First-principles data

Q: What does DFT-r2SCAN give for Li7 Mn4 O12 Rh1 (space group #5)?
A: The formation enthalpy is -2.13 eV atom⁻¹.

Q: What does DFT-PBEsol give for Mo1 S5 Sn1 (space group #31)?
A: The formation enthalpy is -0.15 eV atom⁻¹.

Q: What does LAK give for Al1 Bi2 Fe1 O6 (space group #123) (remark: doubtful: it includes the strain energy of another functional's geometry)?
A: The formation enthalpy is -1.75 eV atom⁻¹.

Q: What does PET-OMAD-S (machine-learned potential) give for C5 Hf2 Si4 (space group #166) (remark: doubtful: it includes the strain energy of another functional's geometry)?
A: The formation enthalpy is -0.24 eV atom⁻¹.

Q: What does SevenNet-l3i5 (machine-learned potential) give for In3GaO6 (space group R32) (R32 order with 50% unlike pairs)?
A: The formation enthalpy is -1.59 eV atom⁻¹.

Task: estimate the SevenNet-0 (machine-learned potential) result for a 2D slab of Au1 Cl2 Cu1 O4.
Answer: formation enthalpy -0.17 eV atom⁻¹

Task: estimate the MACE-MPA-0 (machine-learned potential) result for LaPTe3 (space group P21/m) (remark: doubtful: it relaxed to a cell whose proportions differ from the given one's by over 8%).
Answer: formation enthalpy -0.75 eV atom⁻¹

Q: What does DFT-PBEsol give for C1 Ge2 Si3 (space group #119)?
A: The formation enthalpy is 0.29 eV atom⁻¹.

Task: estimate the DFT-r2SCAN result for Cr2 O6 Rb1 Y1 (space group #123) (remark: doubtful: it includes the strain energy of another functional's geometry).
Answer: formation enthalpy -2.47 eV atom⁻¹

Q: What does PBE+U give for Mn1 O6 Pd1 Pt2 (space group #65)?
A: The formation enthalpy is -1.23 eV atom⁻¹.

Q: What does RPBE give for a 2D slab of S1 Se1 W1?
A: The formation enthalpy is -0.34 eV atom⁻¹.

Task: estimate the SevenNet-l3i5 (machine-learned potential) result for magnesium silicon arsenide (space group #33).
Answer: formation enthalpy -0.32 eV atom⁻¹